{"formula": "a 5-atom Bi cluster on monolayer 1T-PtSe2", "case": "unreacted with the surface", "xc": "rev-vdW-DF2", "remark": "the same calculation in r2SCAN+rVV10 missed its lab check", "relative energy of the upright or heaped isomer with respect to the flat-lying isomer [eV]": -0.90}